| formula | symmetry | case | method | result |
|---|---|---|---|---|
| hexagonal MnMg3H7 | P6_3/mmc, hexagonal | (11-20) facet, terminated by half a plane of H over Mg3MnH3 | DFT (r2SCAN) | filled surface-state level above Ev 0.40 eV; direction-averaged surface stress (tensile positive) 0.5 N/m |
| Cr(SO4)F | C2/c | (11-1) surface, ending in O over S, O and 2 O | r²SCAN+U | filled surface-state level above Ev 0.85 eV; unoccupied surface-state position below the conduction band edge 0.34 eV; direction-averaged surface stress (tensile positive) 0.7 N/m |
| orthorhombic GdAlO3 (gadolinium aluminate) | Imma, orthorhombic | (121) facet, terminated by 2 O over O | DFT (r2SCAN) | filled surface-state level above Ev 0.37 eV; direction-averaged surface stress (tensile positive) 2.3 N/m |
| monoclinic KSi2P3 | C2/c, monoclinic | (110) facet, terminated by 2 P over 2 Si | DFT (r2SCAN) | filled surface-state level above Ev 1.09 eV; direction-averaged surface stress (tensile positive) 0.7 N/m |
| monoclinic HfTeO5 | C2/c, monoclinic | (001) facet, terminated by half a plane of Te over O | DFT (r2SCAN) | filled surface-state level above Ev 0.95 eV; direction-averaged surface stress (tensile positive) -0.9 N/m |
| Pb2O(SO4) | C2/m | (001) surface, ending in O over S | DFT (r2SCAN) | filled surface-state level above Ev 0.17 eV; direction-averaged surface stress (tensile positive) 0.4 N/m |
| CsTaB2O6 | Pmn21 | (100) surface, ending in O over O and B | DFT (r2SCAN) | filled surface-state level above Ev 0.93 eV; direction-averaged surface stress (tensile positive) -0.3 N/m |
| monoclinic Al2Ge2O7 | P2_1/c, monoclinic | (010) facet, terminated by 2 O over Al | DFT (r2SCAN) | filled surface-state level above Ev 0.12 eV; unoccupied surface-state position below the conduction band edge 0.22 eV; direction-averaged surface stress (tensile positive) 5.7 N/m |
| SrLaCuSe3 | Cmcm | (010) surface, ending in half a plane of Sr over 2 Se | r²SCAN+rVV10 | filled surface-state level above Ev 0.24 eV; direction-averaged surface stress (tensile positive) -0.7 N/m |
| Sr2SnO4 | Cmce | (001) surface, ending in half a plane of O over O | DFT (r2SCAN) | filled surface-state level above Ev 0.31 eV; unoccupied surface-state position below the conduction band edge 0.49 eV; direction-averaged surface stress (tensile positive) 0.7 N/m |
| AlN (aluminum nitride) | - | (10-10) facet, terminated by AlN over AlN | DFT (r2SCAN) | filled surface-state level above Ev 0.39 eV; unoccupied surface-state position below the conduction band edge 1.20 eV; direction-averaged surface stress (tensile positive) -1.9 N/m |
| orthorhombic Cs3AsSe4 | Pnma, orthorhombic | (011) facet, terminated by Se over Cs | r²SCAN+rVV10 | filled surface-state level above Ev 0.20 eV; direction-averaged surface stress (tensile positive) -0.1 N/m |